r2SCAN gives GeC7 [P-43m] (+1% biaxial strain in the (001) plane) an electron effective mass of 0.40 electron masses.

PBE+D3(BJ) gives MgInAlO4 [R3m] (-1% uniaxial strain along [1-100]) an electron effective mass of 0.30 electron masses.

PW91 predicts that GeSnO3 [Amm2] has an electron effective mass of 0.36 electron masses.

PBE gives Cr₂Br₅ [C2/c, #15] (remark: doubtful: the gap is so narrow that the bands may be inverted) an electron effective mass of 1.12 electron masses.

rev-vdW-DF2 gives Pb2HfTiO6 [P4mm] (remark: doubtful) an electron effective mass of 1.04 electron masses.

LDA predicts that Mg4SSe2Te [Cm] has an electron effective mass of 0.19 electron masses.

r2SCAN predicts that Na3TaS4 [I-43m] has an electron effective mass of 1.26 electron masses.

WC predicts that Cu₂InGaO₄ [P3̄m1, #164] has an electron effective mass of 0.47 electron masses.

LDA gives Pb₃ZnS₂Se₂ [I4/mmm, #139] (remark: doubtful: the gap is so narrow that the bands may be inverted) an electron effective mass of 0.23 electron masses.

r2SCAN+D3(BJ) predicts that Mg6HgTe7 [R3m] (on the lattice of Cd6HgTe7) has an electron effective mass of 0.15 electron masses.

PBE gives Zn₄SiGe₃N₈ [P1, #1] (-1.2% uniaxial strain along [010]) an electron effective mass of 0.21 electron masses.

PBE+D3 gives Ge₂N₂O [Imm2, #44] (+1.5% uniaxial strain along [010]) an electron effective mass of 0.34 electron masses.

r2SCAN+D3(BJ) predicts that Mg₂CdZn₃O₆ [Cm, #8] (-0.75% uniaxial strain along [001]) has an electron effective mass of 0.25 electron masses.

PBE gives Sn₂Ge₂SeTe₃ [Cm, #8] (-0.8% uniaxial strain along [001]) (remark: doubtful) an electron effective mass of 0.26 electron masses.

PBE predicts that chalcopyrite-type zinc germanium phosphide (-2% biaxial strain in the (001) plane) (remark: doubtful) has an electron effective mass of 0.36 electron masses.

PBEsol predicts that Ca₂InSbO₆ [P4/mmm, #123] (remark: doubtful: the gap is so narrow that the bands may be inverted) has an electron effective mass of 0.26 electron masses.

PBE+D3(BJ) gives HfZrS₃Se [P3m1, #156] (-1% uniaxial strain along [0001]) an electron effective mass of 0.50 electron masses.

PBE gives Y2ZnO4 [R3m] (-4.5% biaxial strain in the (11-20) plane) an electron effective mass of 0.41 electron masses.

GLLB-SC predicts that Hf3SnO8 [Amm2] has an electron effective mass of 0.58 electron masses.

r2SCAN predicts that ordered Ge₀.₂₅Si₀.₇₅O₂ [Cmmm, #65] has an electron effective mass of 0.44 electron masses.

PBEsol predicts that InGaAlN₃ [Cm, #8] has an electron effective mass of 0.16 electron masses.

PBEsol predicts that ThO2 [Fm-3m] (-2% biaxial strain in the (001) plane) (remark: doubtful) has an electron effective mass of 1.34 electron masses.

r2SCAN predicts that KYTi₂O₆ [P4/mmm, #123] (remark: doubtful) has an electron effective mass of 0.62 electron masses.

PBE+D3(BJ) gives MgSO4 [Cmcm] an electron effective mass of 0.49 electron masses.

PBEsol gives lead titanate (PbTiO₃) [P4mm, #99] (remark: doubtful) an electron effective mass of 0.79 electron masses.

rev-vdW-DF2 gives ordered Sn₀.₂₅Ge₀.₇₅Se [Pm, #6] (+3% biaxial strain in the (001) plane, other dimensions held) an electron effective mass of 0.27 electron masses.

r2SCAN predicts that ordered In₀.₅Sc₀.₅N [P3m1, #156] has an electron effective mass of 0.22 electron masses.

revTPSS predicts that NaMgLaMoO₆ [F4̄3m, #216] has an electron effective mass of 1.01 electron masses.

PBE predicts that tetragonal WO3 [P4/ncc] (remark: doubtful) has an electron effective mass of 0.26 electron masses. Experimentally, WO3 (P21/c) has an electron mass of 0.9 m_e (298 K, approximate value).

PBEsol predicts that aluminum niobate (AlNbO₄) [P4̄m2, #115] (remark: doubtful) has an electron effective mass of 0.68 electron masses.

PBE+D3(BJ) predicts that NaLiBa₂Sb₂ [P6̄2m, #189] has an electron effective mass of 0.24 electron masses.

LDA predicts that NaCuBr2 [R-3m] has an electron effective mass of 0.23 electron masses.